DFT results

At the PBEsol level, the (100) surface of SrBiO2Cl [Cmcm] (8.5 Å film) shows an electron affinity of 4.13 eV.

According to PBE, an isolated sheet of GaSb3Se4Te2 (remark: doubtful) has an electron affinity of 4.60 eV.

At the r²SCAN level, an isolated sheet of MgSn5O6 (magnesium tin oxide) (remark: doubtful) shows an electron affinity of 2.68 eV.

At the PBEsol level, a (110)-oriented surface of hafnon (hafnium(IV) silicate) (9.3 Å slab) shows an electron affinity of 3.49 eV.

At the TPSS level, the (010) surface of AlBN2 [Pmc21] (10.0 Å film) shows an electron affinity of 3.04 eV.

According to PBEsol+D3(BJ), a (11-20)-oriented surface of trigonal MgS2SeZn2 [P3m1] (7.8 Å slab) has an electron affinity of 3.61 eV.

At the r²SCAN level, the (11-20) surface of CsCd4As3 [R-3m] (6.7 Å film) shows an electron affinity of 3.81 eV.

According to r²SCAN, an isolated sheet of ordered GaTe0.5S0.5 (remark: doubtful) has an electron affinity of 4.30 eV.

According to PBE, a (10-10)-oriented film of Sc2AlN3 (scandium aluminum nitride) (t_film ≈ 8 Å, surface ∥ parent {211}_cubic) has an electron affinity of 3.14 eV.

At the PBE level, the (110) surface of diamond cubic Si [Fd-3m] (7.7 Å film, hydrogen-capped) shows an electron affinity of 3.55 eV.

According to PBEsol, a (110)-oriented surface of tetragonal silicon(IV) sulfide (17.1 Å slab) has an electron affinity of 3.98 eV.

According to HSE06, a (010)-oriented surface of orthorhombic stannous sulfide [Pnma] (4.0 Å slab) has an electron affinity of 3.71 eV. When SnS (Pnma) is measured, the electron affinity is 3.65 eV (single crystal, 300 K, XPS and IPES).

According to r²SCAN, Sb substituting for P in a sheet of P (under +0.8% of biaxial strain in its plane, 12.5% Sb) (remark: doubtful) has an electron affinity of 3.85 eV.

At the PBE level, an isolated sheet of BiSb3Se4Te2 shows an electron affinity of 4.63 eV.

At the PBE+D3 level, an isolated sheet of trigonal ordered In0.5Ga0.5Se [P3m1] (1L nanosheet) (remark: doubtful) shows an electron affinity of 4.67 eV.

According to r2SCAN+D3(BJ), the (001) surface of stishovite (SiO2) [P42/mnm] (8.0 Å film) has an electron affinity of 3.61 eV. Experimentally, SiO2 (phase not stated) has an electron affinity of 0.9 eV.